At the DD-RSH-CAM level, Ru in an interstitial position in YAG (Y3Al5O12) (remark: a lower state may be missing; this method missed its lab check on levels) shows a zero-phonon energy for electron capture at a centre of charge +3 of 4.59 eV, a Franck-Condon shift d_FC for capture of an electron by a center of charge +3 of 1.17 eV, a mean phonon energy ħω for electron capture at q = +3 of 82 meV, a lower bound on the Huang–Rhys factor S for electron capture in charge state +3 of 14.3, a classical NMP barrier (e⁻ capture, initial charge state +3) of 2.48 eV and a PL peak position for radiative electron capture by the +3 charge state of 3.42 eV.
According to r²SCAN with HSE06 band edges, B on O's site in bixbyite In2O3 [Ia-3] (remark: an unsure finite-size correction; a charge may not be stable) has a zero-phonon line energy E_ZPL for capture of a hole by the defect with charge +4 of 1.64 eV, a d_FC (hole capture, initial charge state +4) of 0.45 eV, an average phonon energy ⟨ħω⟩ for hole trapping at a defect of charge +4 of 43 meV, a Huang–Rhys factor S (lower bound, hole capture, q = +4) of 10.5, a classical activation barrier to radiationless hole capture at a centre of charge +4 of 0.77 eV and a spectral width of the emission at T = 300 K (h⁺ capture, initial q = +4) of 0.40 eV.
According to DFT-HSE06, P on W's site in 2H-WS2 [P63/mmc] (remark: this method missed its lab check on levels) has a zero-phonon energy for electron capture at a centre of charge 0 of 1.28 eV, a Franck-Condon shift d_FC for capture of an electron by a center of charge 0 of 0.03 eV, a PL peak position for radiative electron capture by the 0 charge state of 1.24 eV and an emission FWHM at 300 K for electron capture in charge state 0 of 0.10 eV.
According to DD-RSH-CAM, Cu in an interstitial position in monoclinic Ga2O3 (remark: a lower state may be missing; this method missed its lab check on levels) has a zero-phonon line energy E_ZPL for capture of a hole by the defect with charge +1 of 3.38 eV, a d_FC (hole capture, initial charge state +1) of 1.41 eV, an average phonon energy ⟨ħω⟩ for hole trapping at a defect of charge +1 of 54 meV, a Huang–Rhys factor S (lower bound, hole capture, q = +1) of 26.3, a classical activation barrier to radiationless hole capture at a centre of charge +1 of 0.69 eV and a photoluminescence peak energy for radiative recombination of a valence-band hole with the defect in charge state +1 of 1.97 eV.